Computed values

| Crystal | Space group | Case | Method | Remark | Result |
|---|---|---|---|---|---|
| diamond cubic silicon | Fd-3m, no. 227 | Ag_Si, defect charge +1, carrier-phonon scattering not included | HSE06 (partly with r2SCAN force constants) + T-matrix and Boltzmann transport | the same calculation in r2SCAN missed its lab check on dopants that give free carriers; may not be converged in the phonon mesh; rough, as its electronic state depends on the k-points; rough, as an atom is too loosely held to be harmonic; the force constants are rough | lattice heat conductivity for 1 × 10¹⁷ defects per cubic centimetre at 300 K 170 W/m-K; phononic thermal conductivity at 300 K with 1 × 10¹⁸ defects per cubic centimeter 151 W/m-K; lattice thermal conductivity κl (300 K, 1e19 defects/cm³) 98.4 W/m-K; lattice thermal conductivity (LTC) with 1 × 10^20 defects/cm^3 at T = 300 K 36.9 W/m-K |
| α-Al2O3 | R-3c | Rh on Al's site, neutral, 1e20 defects/cm³, averaged over directions | r2SCAN + T-matrix and Boltzmann transport | this method missed its lab check | kL (T = 300 K, boundary scattering length 20 nm) 11.5 W/m-K; kL (T = 300 K, boundary scattering length 100 nm) 18.0 W/m-K; kL (T = 300 K, boundary scattering length 1000 nm) 26.1 W/m-K |
| rhombohedral indium gallium zinc oxide | R3m, no. 160 | Sb_Ga, ordered structure, neutral defects, concentration 1 × 10²⁰ cm⁻³, directionally averaged | PBEsol (partly with r2SCAN force constants) + T-matrix and Boltzmann transport | the same calculation in r2SCAN missed its lab check; the real, disordered material conducts heat much less well | phonon thermal conductivity at 300 K with the defect's mass mismatch but unchanged force constants 22.3 W/m-K; lattice thermal conductivity κL at 300 K including only the force-constant perturbation of the defect 16.6 W/m-K |
| germanium-I | - | Al_Ge, defect charge -1, carrier-phonon scattering not included | PBEsol (partly with r2SCAN force constants) + T-matrix and Boltzmann transport | the same calculation in r2SCAN missed its lab check on dopants that give free carriers; the host's gap nearly or wholly closes in this functional | lattice heat conductivity for 1 × 10¹⁷ defects per cubic centimetre at 300 K 49.9 W/m-K; phononic thermal conductivity at 300 K with 1 × 10¹⁸ defects per cubic centimeter 49.8 W/m-K; lattice thermal conductivity κl (300 K, 1e19 defects/cm³) 48.9 W/m-K; lattice thermal conductivity (LTC) with 1 × 10^20 defects/cm^3 at T = 300 K 42.4 W/m-K; phonon heat conductivity for 1 × 10²¹ defects per cubic centimeter at 300 K 24.7 W/m-K |
| C | Fd-3m | K on C's site, charge +1, 2 unpaired electrons, no free-carrier scattering, 1e20 defects/cm³ | PBEsol (partly with r2SCAN force constants) + T-matrix and Boltzmann transport | the same calculation in r2SCAN missed its lab check on dopants that give free carriers; leaves out scattering by the defect's spin or reorientation; from a small supercell, whose images affect the defect strongly; rough, as it relaxed to another structure than r2SCAN's; that move may be an artifact of one k-point; rough, as its distortion may be an artifact of one k-point | phonon thermal conductivity at 300 K with the defect's mass mismatch but unchanged force constants 834 W/m-K; lattice thermal conductivity κL at 300 K including only the force-constant perturbation of the defect 590 W/m-K |
| bixbyite indium oxide | Ia-3, no. 206 | Sc_In, In(C2) site, charge q = 0, n_def = 1e20 cm⁻³ | r2SCAN + T-matrix and Boltzmann transport | this method missed its lab check | phonon thermal conductivity at 300 K with the defect's mass mismatch but unchanged force constants 13.0 W/m-K; lattice thermal conductivity κL at 300 K including only the force-constant perturbation of the defect 13.4 W/m-K |
| 4H-SiC | P63mc | Zr on Si's site, 4H polytype, quasi-cubic (k) Si site, neutral, 1e20 defects/cm³ | PBEsol (partly with r2SCAN force constants) + T-matrix and Boltzmann transport | the same calculation in r2SCAN missed its lab check; from a small supercell, whose images affect the defect strongly | κ_lat perpendicular to c at 300 K 164 W/m-K; lattice thermal conductivity along the c axis at 300 K 141 W/m-K |
| α-gallium oxide | - | In_Ga, isotropic average, with 1e20 neutral defects per cm³ | PBEsol (partly with r2SCAN force constants) + T-matrix and Boltzmann transport | the same calculation in r2SCAN missed its lab check | phonon thermal conductivity at 300 K with the defect's mass mismatch but unchanged force constants 14.8 W/m-K; lattice thermal conductivity κL at 300 K including only the force-constant perturbation of the defect 14.9 W/m-K |
| MgO | Fm-3m | La on Mg's site, charge +1, no free-carrier scattering, 1e20 defects/cm³ | PBEsol (partly with r2SCAN force constants) + T-matrix and Boltzmann transport | the same calculation in r2SCAN missed its lab check on dopants that give free carriers; the defect's scattering is probably a little low | lattice thermal conductivity κL at 300 K including only the force-constant perturbation of the defect 38.3 W/m-K |
| AlSb | F-43m | Mg on Al's site, charge -1, no free-carrier scattering, 1e20 defects/cm³ | r2SCAN + T-matrix and Boltzmann transport | this method missed its lab check on dopants that give free carriers | phonon thermal conductivity at 300 K with the defect's mass mismatch but unchanged force constants 62.3 W/m-K |
| zinc-blende gallium arsenide | F-43m, no. 216 | Bi_As, neutral, defect concentration 1 × 10²⁰ cm⁻³ | PBEsol (partly with r2SCAN force constants) + T-matrix and Boltzmann transport | the same calculation in r2SCAN missed its lab check | kL (T = 300 K, boundary scattering length 20 nm) 4.95 W/m-K; kL (T = 300 K, boundary scattering length 100 nm) 9.16 W/m-K; kL (T = 300 K, boundary scattering length 1000 nm) 14.7 W/m-K |
| wurtzite AlN | P63mc | Ta on Al's site, neutral, 2 unpaired electrons, 1e20 defects/cm³, averaged over directions | r2SCAN + T-matrix and Boltzmann transport | this method missed its lab check; leaves out scattering by the defect's spin or reorientation | kL (T = 300 K, boundary scattering length 20 nm) 27.7 W/m-K; kL (T = 300 K, boundary scattering length 100 nm) 53.4 W/m-K; kL (T = 300 K, boundary scattering length 1000 nm) 74.9 W/m-K |
| zinc-blende GaP | F-43m | N on P's site, neutral, 1e20 defects/cm³ | PBEsol (partly with r2SCAN force constants) + T-matrix and Boltzmann transport | the same calculation in r2SCAN missed its lab check | phonon thermal conductivity at 300 K with the defect's mass mismatch but unchanged force constants 91.4 W/m-K; lattice thermal conductivity κL at 300 K including only the force-constant perturbation of the defect 71.5 W/m-K |
| zinc-blende boron phosphide | - | Al_i, defect charge +3, carrier-phonon scattering not included | r2SCAN + T-matrix and Boltzmann transport | this method missed its lab check on dopants that give free carriers | lattice heat conductivity for 1 × 10¹⁷ defects per cubic centimetre at 300 K 472 W/m-K; phononic thermal conductivity at 300 K with 1 × 10¹⁸ defects per cubic centimeter 465 W/m-K; lattice thermal conductivity κl (300 K, 1e19 defects/cm³) 410 W/m-K; lattice thermal conductivity (LTC) with 1 × 10^20 defects/cm^3 at T = 300 K 241 W/m-K; phonon heat conductivity for 1 × 10²¹ defects per cubic centimeter at 300 K 96.5 W/m-K |
| zinc-blende GeSi | F-43m | interstitial W, ordered model, neutral, 1e20 defects/cm³ | r2SCAN + T-matrix and Boltzmann transport | this method missed its lab check; the real, disordered material conducts heat much less well | kL (T = 300 K, boundary scattering length 20 nm) 6.33 W/m-K; kL (T = 300 K, boundary scattering length 100 nm) 11.0 W/m-K; kL (T = 300 K, boundary scattering length 1000 nm) 18.0 W/m-K |
| hexagonal gallium nitride | - | As_N, charge state +1, 1 unpaired electron, free-carrier scattering neglected, defect concentration 1×10²⁰ cm⁻³, directionally averaged | PBEsol (partly with r2SCAN force constants) + T-matrix and Boltzmann transport | the same calculation in r2SCAN missed its lab check on dopants that give free carriers; the defect's scattering is probably a little low; leaves out scattering by the defect's spin or reorientation; rough, as its electronic state depends on the k-points; sensitive to a small gap between the defect's levels | kL (T = 300 K, boundary scattering length 20 nm) 14.4 W/m-K; kL (T = 300 K, boundary scattering length 100 nm) 28.9 W/m-K; kL (T = 300 K, boundary scattering length 1000 nm) 50.6 W/m-K |
| zinc-blende indium phosphide | F-43m, no. 216 | Mg_In, defect charge -1, carrier-phonon scattering not included | HSE06 (partly with r2SCAN force constants) + T-matrix and Boltzmann transport | the same calculation in r2SCAN missed its lab check on dopants that give free carriers; the defect's scattering is probably a little low; the change in the bonds probably reaches beyond the atoms calculated | lattice heat conductivity for 1 × 10¹⁷ defects per cubic centimetre at 300 K 71.6 W/m-K; phononic thermal conductivity at 300 K with 1 × 10¹⁸ defects per cubic centimeter 70.4 W/m-K; lattice thermal conductivity κl (300 K, 1e19 defects/cm³) 61.7 W/m-K; lattice thermal conductivity (LTC) with 1 × 10^20 defects/cm^3 at T = 300 K 34.9 W/m-K; phonon heat conductivity for 1 × 10²¹ defects per cubic centimeter at 300 K 13.9 W/m-K |
| rutile tin dioxide | - | Fe_Sn, q = +1, S = 3/2, n_def = 1×10²⁰ cm⁻³, without phonon–carrier scattering, orientational average | PBEsol (partly with r2SCAN force constants) + T-matrix and Boltzmann transport | the same calculation in r2SCAN missed its lab check on dopants that give free carriers; the defect's scattering is probably a little low; leaves out scattering by the defect's spin or reorientation; the change in the bonds probably reaches beyond the atoms calculated; sensitive to a small gap between the defect's levels | kL (T = 300 K, boundary scattering length 20 nm) 9.31 W/m-K; kL (T = 300 K, boundary scattering length 100 nm) 16.3 W/m-K; kL (T = 300 K, boundary scattering length 1000 nm) 24.6 W/m-K |
| cubic boron arsenide | - | Ge_B, +1 charge state, 1 × 10²⁰ defects per cm³, excluding phonon scattering by free carriers | HSE06 (partly with r2SCAN force constants) + T-matrix and Boltzmann transport | the same calculation in r2SCAN missed its lab check on dopants that give free carriers; from a small supercell, whose images affect the defect strongly | phonon thermal conductivity at 300 K with the defect's mass mismatch but unchanged force constants 250 W/m-K; lattice thermal conductivity κL at 300 K including only the force-constant perturbation of the defect 309 W/m-K |
| wurtzite beryllium oxide | P63mc, no. 186 | P_O, charge state -1, free-carrier scattering neglected, defect concentration 1 × 10²⁰ cm⁻³, directionally averaged | r2SCAN + T-matrix and Boltzmann transport | this method missed its lab check on dopants that give free carriers; the defect's scattering is probably a little low; the change in the bonds probably reaches beyond the atoms calculated | kL (T = 300 K, boundary scattering length 20 nm) 41.5 W/m-K; kL (T = 300 K, boundary scattering length 100 nm) 85.9 W/m-K; kL (T = 300 K, boundary scattering length 1000 nm) 138 W/m-K |
| zinc-blende AlP | F-43m | Sb on Al's site, charge +2, no free-carrier scattering, 1e20 defects/cm³ | r2SCAN + T-matrix and Boltzmann transport | this method missed its lab check on dopants that give free carriers; the defect's scattering is probably a little low | lattice thermal conductivity κL at 300 K including only the force-constant perturbation of the defect 85.6 W/m-K |
| cubic aluminum arsenide | - | Sn_Al, +1 charge state, 1 × 10²⁰ defects per cm³, excluding phonon scattering by free carriers | r2SCAN + T-matrix and Boltzmann transport | this method missed its lab check on dopants that give free carriers; the defect's scattering is probably a little low | lattice thermal conductivity κL at 300 K including only the force-constant perturbation of the defect 81.2 W/m-K |
| wurtzite ZnO | P63mc | Ta on Zn's site, charge +3, no free-carrier scattering, 1e20 defects/cm³, averaged over directions | PBEsol (partly with r2SCAN force constants) + T-matrix and Boltzmann transport | the same calculation in r2SCAN missed its lab check on dopants that give free carriers; the defect's scattering is probably a little low | lattice thermal conductivity κL at 300 K including only the force-constant perturbation of the defect 22.2 W/m-K |
| ZB indium arsenide | - | Ti_In, +1 charge state, 1 × 10²⁰ defects per cm³, excluding phonon scattering by free carriers | r2SCAN + T-matrix and Boltzmann transport | this method missed its lab check on dopants that give free carriers; the defect's scattering is probably a little low; the host's gap nearly or wholly closes in this functional | lattice thermal conductivity κL at 300 K including only the force-constant perturbation of the defect 17.0 W/m-K |
| c-BN | - | Zn on B's site, charge -1, no free-carrier scattering, 1e20 defects/cm³ | PBEsol (partly with r2SCAN force constants) + T-matrix and Boltzmann transport | the same calculation in r2SCAN missed its lab check on dopants that give free carriers; the defect's scattering is probably a little low | kL (T = 300 K, boundary scattering length 20 nm) 57.6 W/m-K; kL (T = 300 K, boundary scattering length 100 nm) 140 W/m-K; kL (T = 300 K, boundary scattering length 1000 nm) 237 W/m-K |
| rutile germanium dioxide | P42/mnm, no. 136 | As_Ge, charge state +1, free-carrier scattering neglected, defect concentration 1 × 10²⁰ cm⁻³, directionally averaged | HSE06 (partly with r2SCAN force constants) + T-matrix and Boltzmann transport | the same calculation in r2SCAN missed its lab check on dopants that give free carriers; the change in the bonds probably reaches beyond the atoms calculated | phonon thermal conductivity at 300 K with the defect's mass mismatch but unchanged force constants 52.4 W/m-K |
| zinc-blende gallium antimonide | F-43m, no. 216 | Zn_Ga, -1 charge state, 1 × 10²⁰ defects per cm³, excluding phonon scattering by free carriers | HSE06 (partly with r2SCAN force constants) + T-matrix and Boltzmann transport | the same calculation in r2SCAN missed its lab check on dopants that give free carriers | phonon thermal conductivity at 300 K with the defect's mass mismatch but unchanged force constants 40.7 W/m-K |